Calculated properties

RbMnBiCl6 (P312, trigonal); PET-OMat-S (machine-learned potential); G_VRH: 5.38 GPa; Young's modulus (Voigt–Reuss–Hill average): 14.25 GPa; elastic constant C11: 28.84 GPa; elastic constant C12: 16.36 GPa; elastic constant C13: 9.26 GPa; elastic constant C33: 12.19 GPa
Y2GdScS6 (C2/m); SevenNet-0 (machine-learned potential); G_VRH: 28.78 GPa; Young's modulus (Voigt–Reuss–Hill average): 75.45 GPa; isotropic Poisson ratio (VRH): 0.311; speed of sound (longitudinal, polycrystalline): 4.975 km s⁻¹; aggregate shear-wave velocity VS: 2.607 km s⁻¹; θD^el: 307.8 K
UAgSi (P63/mmc, hexagonal); SevenNet-l3i5 (machine-learned potential); G_VRH: 51.53 GPa; Young's modulus (Voigt–Reuss–Hill average): 135.7 GPa; elastic constant C11: 188.3 GPa; elastic constant C12: 113.0 GPa; elastic constant C13: 82.77 GPa; elastic constant C33: 181.2 GPa
CoCu3 (Pm-3m, cubic); EAM (force field); G_VRH: 55.85 GPa; Young's modulus (Voigt–Reuss–Hill average): 146.5 GPa; elastic constant C11: 167.8 GPa; elastic constant C12: 110.3 GPa; elastic constant C44: 86.95 GPa; isotropic Poisson ratio (VRH): 0.311
PbTeWO6 (P3); PET-OMat-S (machine-learned potential); G_VRH: 24.64 GPa; Young's modulus (Voigt–Reuss–Hill average): 62.10 GPa; elastic constant C11: 124.3 GPa; elastic constant C12: 57.76 GPa; elastic constant C13: 17.01 GPa; elastic constant C33: 38.97 GPa
Au7Al3 (C2/m, monoclinic); PET-MAD-S 1.6 (machine-learned potential); G_VRH: 21.90 GPa; Young's modulus (Voigt–Reuss–Hill average): 61.21 GPa; isotropic Poisson ratio (VRH): 0.398; speed of sound (longitudinal, polycrystalline): 3.035 km s⁻¹; aggregate shear-wave velocity VS: 1.251 km s⁻¹; θD^el: 162.9 K
Ga2Si2Se7 (C2/m); SevenNet-0 (machine-learned potential); G_VRH: 14.58 GPa; Young's modulus (Voigt–Reuss–Hill average): 37.12 GPa; isotropic Poisson ratio (VRH): 0.273; speed of sound (longitudinal, polycrystalline): 3.348 km s⁻¹; aggregate shear-wave velocity VS: 1.870 km s⁻¹; θD^el: 206.3 K
NpH3 (P-3m1, trigonal); MACE-MPA-0 (machine-learned potential) (remark: doubtful); G_VRH: 48.46 GPa; Young's modulus (Voigt–Reuss–Hill average): 119.9 GPa; isotropic Poisson ratio (VRH): 0.238; speed of sound (longitudinal, polycrystalline): 3.739 km s⁻¹; aggregate shear-wave velocity VS: 2.193 km s⁻¹; θD^el: 337.2 K